Computed values

formula  system  functional  remark  result
P6_3mc AlN  film orientation (0001), -2% biaxial strain, lowest unconstrained path located for switching 48 formula units  r2SCAN+rVV10  -  V$_{TS}$ per cation 20.52 Å3; transition-state c/a ratio 1.684; theoretical bandgap (at the transition state) 4.71 eV
clean monoclinic HfO$_{2}$($\bar{1}$11)  ordered monolayer of the carboxylic acid C13H10O2 (R-COOH → RCOO* + H*, R = biphenyl-4-yl, H* on a surface anion), 1-molecule cell, 2.29 molecules/nm²  rev-vdW-DF2  this kind of calculation missed its lab check; such changes were mostly too negative  work function shift relative to the uncoated surface, from the vacuum potential step in the absence of band bending -1.56 eV